{"formula": "InGaZnO4 in the amorphous phase", "case": "O atom (bonded to 3 In and 1 Zn; 3.25 Å from the defect) at an O vacancy (charge +2; the missing O was bonded to 2 In, 1 Ga and 1 Zn; nearest metals Ga at 2.1 Å, In at 2.4 Å, Zn at 2.6 Å, In at 2.8 Å and Zn at 3.2 Å)", "xc": "HSE06 on r2SCAN geometries", "remark": "such values missed their lab check; a learned potential made the glass; includes a lasting rearrangement of the glass", "¹⁷O quadrupolar coupling constant C_Q [MHz]": -3.01}
{"formula": "amorphous SiO2 with 4.1 OH per nm²", "case": "reaction PH2(tBu) → C4H10P* + H* (by P-H scission, with the H going to the surface's O, opening one of the surface's Si-O bonds; PH2(tBu) = (tert-butyl)phosphine), 1.45 nm² cell", "xc": "HSE06-D3(BJ)//r2SCAN+rVV10", "remark": "not checked against measurements; one patch of a glass that a learned potential made; the slab has a lower form", "reaction energy before product desorption, relative to the separated reactants [eV]": 0.33}
{"formula": "Sn substituting for Ti at the (011) twin boundary in C54 TiSi2", "case": "3.53 solute atoms per nm², with a the shortest axis and c the longest", "xc": "r2SCAN + Landauer transport", "remark": "this method missed its lab check on pure metals' clean boundaries; may not be converged", "segregation-induced change in GB specific resistance [fΩ m²]": 1.29, "area-specific resistance [fΩ m²]": 2.12, "mean probability of electron backscattering at the interface [%]": 56.5, "areal Landauer conductance [×10¹⁵ S/m²]": 0.2661}
{"formula": "Al(CH3)2F on Al-terminated RuAl(100)", "xc": "detailed balance with unit sticking on optB88-vdW//rev-vdW-DF2", "remark": "the same calculation in rev-vdW-DF2 missed its lab check on binding energies", "log10 k_des(200 °C) in s⁻¹": -1.2, "log10 k_des(300 °C) in s⁻¹": 2.2, "log10 k_des(400 °C) in s⁻¹": 4.6}